First-principles data

| crystal | symmetry | method | smallest first-neighbour distance of cadmium [Å] | maximum first-shell Cd–neighbour separation r_max [Å] |
|---|---|---|---|---|
| InCdTi10 | #12 | DFT-r2SCAN | 2.941 | 2.965 |
| Cd2CaCs2Se4 | #12 | DFT-r2SCAN | 2.583 | 2.779 |
| Sn3Cd2O8 | #12 | DFT-r2SCAN | 2.198 | 2.378 |
| CdSbP | #5 | DFT-HSE06 | 2.656 | 2.947 |
| CdCu2SiSTe2Se | #8 | DFT-HSE06 | 2.658 | 2.788 |
| ZnCd2C3N6 | C2/m | DFT-r2SCAN | 2.364 | 2.365 |
| In3Cd3P3Se2S | #8 | DFT-HSE06 | 2.546 | 2.670 |
| Mg2CdZnO4 | Cm | DFT-r2SCAN | 2.143 | 2.180 |
| Hg3Cd2STe4 | #8 | DFT-r2SCAN | 2.546 | 2.861 |
| Cd2PbRb2Se4 | #12 | DFT-r2SCAN | 2.583 | 2.796 |